crystal  symmetry  case  theory  result
C$_{5}$GePb$_{5}$Sn  Pmm2, no. 25  -  DFT (LDA)  N(E) within ~0.4 eV of E$_{F}$ 0.174 states/eV per atom
O$_{8}$V$_{3}$W  Cmmm, no. 65  -2% biaxial strain parallel to (001)  DFT-PBEsol  N(E) within ~0.4 eV of E$_{F}$ 0.495 states/eV per atom; spin polarisation in the vicinity of the Fermi level 62.14 %; highest spin magnetic moment among all atomic sites 1.500 μ_B; strain energy 10.99 meV/atom; direction-averaged in-plane stress σ$_{ip}$ (positive for tension) -8.406 GPa